compound & space group & case & method & density of states within about 0.2 eV of the Fermi level [states/eV per atom] \\
\hline
PtNi$_2$Ga intermetallic & I$\bar{4}$m2 & (100) surface plane, slab thickness = 3.7 Å & DFT-LDA & 1.271 \\
CaPt$_2$Ga$_2$ intermetallic & I4/mmm & (100) surface plane, slab thickness = 8.2 Å & MS-B86bl & 0.412 \\